Computed values

HSE06+D3 predicts that Ca2Al2Te5 (P-3m1) has a volume of 33.0 A^3/atom.